{"compound": "coincidence interface of Mo(110) with Ta-terminated WC-type TaN(0001)", "system": "lattices matched 15:14 by surface cells, in-plane rotation 0.4°, TaN lattice strained to fit by 1.4% and -0.7%", "method": "PBEsol", "remark": "the same calculation in r2SCAN missed its lab check; an idealized interface", "Wad [J m⁻²]": 5.93}
{"compound": "coincidence interface of NiAl(110) with Si-terminated 3C-SiC(111)", "system": "lattices matched 10:14 by surface cells, in-plane rotation 10.9°, SiC lattice strained to fit by 1.4% and -0.6%", "method": "PBEsol", "remark": "the same calculation in r2SCAN missed its lab check; an idealized interface; its electronic or magnetic state is unsure", "Wad [J m⁻²]": 3.41, "W_sep for adhesive failure, both faces keeping their interfacial atoms [J m⁻²]": 3.41}
{"compound": "junction of (111)-oriented fcc copper with (100)-oriented I4/mmm-phase Al4Ca", "system": "stack given from the bottom upwards, 26:3 matched surface cells, coherency strain up to 2%, azimuthal misorientation 8° between successive crystals' close-packed rows", "method": "RPBE", "remark": "the same calculation in r2SCAN missed its lab check; an idealized interface", "Cu/Al4Ca work of adhesion, Cu lower and Al4Ca upper [J m⁻²]": 1.70}
{"compound": "coincidence interface of Ru(0001) with N-terminated TiN(111)", "system": "lattices matched 16:13 by surface cells, in-plane rotation 13.9°, TiN lattice strained to fit by 0.3% and 0.3%", "method": "PBEsol", "remark": "the same calculation in r2SCAN missed its lab check; an idealized interface", "Wad [J m⁻²]": 3.21}
{"compound": "the coincidence interface of Al3Sc(111) with N-terminated WC-type TaN(0001)", "system": "matched at 1:4 surface cells, rotated by 0°, TaN strained by -1.6% and -1.6%", "method": "PBEsol", "remark": "the same calculation in r2SCAN missed its lab check; an idealized interface; the parted face is only metastable", "Wad [J m⁻²]": 5.60}
{"compound": "coincidence interface of Ir(111) with N-terminated wurtzite AlN(000-1)", "system": "lattices matched 4:3 by surface cells, in-plane rotation 30°, AlN lattice strained to fit by 1% and 1%", "method": "PBEsol", "remark": "the same calculation in r2SCAN missed its lab check; an idealized interface", "Wad [J m⁻²]": 3.33, "W_sep for adhesive failure, both faces keeping their interfacial atoms [J m⁻²]": 4.57}
{"compound": "L12 Al3Sc(111) / 4 atomic planes of bcc Ta(110) / L12 Al3Sc(111) junction", "system": "stacking sequence from the bottom, 4:15:4 surface-cell match, coherency strain at most 4%, relative azimuthal rotation of close-packed rows between neighbours 22° then 22°, untwinned leads of identical orientation", "method": "RPBE", "remark": "the same calculation in r2SCAN missed its lab check; an idealized interface", "work of adhesion Wad between the Ta layer and the top Al3Sc layer [J m⁻²]": 2.64}
{"compound": "the C54 TiSi2(001) / 4 atomic planes of hcp Ti(0001) / bcc Mo(110) junction", "system": "listed from the bottom up, matched at 7:19:21 surface cells, strained by up to 2.9%, each crystal's close-packed rows turned from the last one's by 11° then 0°, with a the shortest axis and c the longest", "method": "r2SCAN", "remark": "this method missed its lab check; an idealized interface; a lower structure may exist", "work of adhesion (between the lower TiSi2 and the Ti) [J/m²]": 3.78, "adhesion energy between the titanium layer and the upper molybdenum [J m⁻²]": 4.74}
{"compound": "the fcc Ir(111) / Mo-terminated A15 Mo3Si(001) junction", "system": "listed from the bottom up, matched at 15:4 surface cells, strained by up to 1.1%, each crystal's close-packed rows turned from the last one's by 14°", "method": "r2SCAN", "remark": "this method missed its lab check; an idealized interface", "Ir/Mo3Si work of adhesion, Ir lower and Mo3Si upper [J m⁻²]": 5.40}
{"compound": "(0001)/(111)-oriented Re(hcp)/Ir(fcc) interface", "system": "bottom layer first, strain at most 0.7%, close-packed rows parallel", "method": "PBEsol", "remark": "the same calculation in r2SCAN missed its lab check; an idealized interface", "work of adhesion of Ir on Re [J m⁻²]": 6.46}
{"compound": "the bcc Mo(110) / 4 atomic planes of hcp Ru(0001) / bcc Mo(110) junction", "system": "listed from the bottom up, matched at 14:15:14 surface cells, strained by up to 1.8%, each crystal's close-packed rows turned from the last one's by 11° then 11°", "method": "r2SCAN", "remark": "this method missed its lab check; an idealized interface", "adhesion energy between the ruthenium layer and the upper molybdenum [J m⁻²]": 4.96}
{"compound": "coincidence interface of Cu(111) with Ta-terminated trigonal Ta2N(0001)", "system": "lattices matched 13:9 by surface cells, in-plane rotation 13.9°, Ta2N lattice strained to fit by -1.2% and -1.2%", "method": "r²SCAN+rVV10", "remark": "the same calculation in r2SCAN missed its lab check; an idealized interface", "Wad [J m⁻²]": 4.59}
{"compound": "heterostructure of two (110)-oriented body-centered cubic molybdenum leads separated by 4 atomic planes of (001)-oriented HfN in the rock-salt structure", "system": "stack listed bottom to top, 7:5:7 surface unit cells, maximum strain 1.7%, twist between close-packed rows of successive crystals 9° then 9°", "method": "PBEsol", "remark": "the same calculation in r2SCAN missed its lab check; an idealized interface", "adhesion energy per unit area at the upper Mo/HfN interface [J m⁻²]": 2.65}
{"compound": "coincidence interface of Mo(110) with β-Si3N4(0001)", "system": "lattices matched 15:2 by surface cells, in-plane rotation 19.5°, Si3N4 lattice strained to fit by 3.6% and 1.5%", "method": "RPBE", "remark": "the same calculation in r2SCAN missed its lab check; an idealized interface; the partner is strained, as a thick film wouldn't be; a lower structure may exist", "Wad [J m⁻²]": 2.53, "W_sep for adhesive failure, both faces keeping their interfacial atoms [J m⁻²]": 2.65}
{"compound": "bcc Mo(110) / one sheet of graphene / CsCl-type NiAl(110) junction", "system": "bottom-up order, 19:26:12 commensurate surface cells, strain magnitude ≤ 2.5%, twist of 5° then 8° between successive close-packed rows, sheet zigzag rows taken as its close-packed rows", "method": "r²SCAN+rVV10", "remark": "the same calculation in r2SCAN missed its lab check; an idealized interface", "work of adhesion (between the lower Mo and the graphene) [J/m²]": 1.23, "work of adhesion (between the graphene and the upper NiAl) [J/m²]": 0.53}
{"compound": "the fcc Al(111) / 7 atomic planes of Ti-terminated rock-salt TiN(111) / fcc Al(111) junction", "system": "listed from the bottom up, strained by up to 3.7%, close-packed rows parallel, the two leads twinned", "method": "PBEsol", "remark": "the same calculation in r2SCAN missed its lab check; an idealized interface", "adhesion energy per unit area at the upper Al/TiN interface [J m⁻²]": 4.26}
{"compound": "the fcc Rh(111) / D022 Al3Ti(112) junction", "system": "listed from the bottom up, matched at 13:3 surface cells, strained by up to 2.2%, each crystal's close-packed rows turned from the last one's by 21°", "method": "RPBE", "remark": "the same calculation in r2SCAN missed its lab check; an idealized interface", "Rh/Al3Ti work of adhesion, Rh lower and Al3Ti upper [J m⁻²]": 3.66}
{"compound": "bcc Mo(110) / Lu-terminated C15 Al2Lu(111) junction", "system": "stack given from the bottom up, 14/4 in-plane cell matching, maximum strain 2.9%, parallel close-packed rows", "method": "r2SCAN", "remark": "this method missed its lab check; an idealized interface; it has moments that may be an artifact", "Mo/Al2Lu work of adhesion, Mo lower and Al2Lu upper [J m⁻²]": 2.95}
{"compound": "coincidence interface of Ir(111) with O-terminated α-quartz SiO2(0001)", "system": "lattices matched 13:4 by surface cells, in-plane rotation 13.9°, SiO2 lattice strained to fit by -0.4% and -0.4%", "method": "PBEsol", "remark": "the same calculation in r2SCAN missed its lab check; an idealized interface; the partner has distorted; the bare oxygen-rich face may have a lower form", "Wad [J m⁻²]": 3.38}
{"compound": "coincidence interface of Ir(111) with Al-terminated α-Al2O3(0001)", "system": "lattices matched 3:1 by surface cells, in-plane rotation 30°, Al2O3 lattice strained to fit by -1.1% and -1.1%", "method": "r²SCAN+rVV10", "remark": "the same calculation in r2SCAN missed its lab check; an idealized interface", "Wad [J m⁻²]": 1.76}
{"compound": "the coincidence interface of Rh(111) with bcc Ta(110)", "system": "matched at 6:5 surface cells, rotated by 19.5°, Ta strained by -0.4% and -2.4%", "method": "r2SCAN", "remark": "this method missed its lab check; an idealized interface", "Wad [J m⁻²]": 5.40}
{"compound": "heterostructure of two (110)-oriented body-centered cubic tungsten leads separated by 2 atomic planes of (001)-oriented TiN in the rock-salt structure", "system": "stack listed bottom to top, 15:12:15 surface unit cells, maximum strain 2.2%, twist between close-packed rows of successive crystals 8° then 8°", "method": "PBEsol", "remark": "the same calculation in r2SCAN missed its lab check; an idealized interface", "adhesion energy per unit area at the upper W/TiN interface [J m⁻²]": 2.42}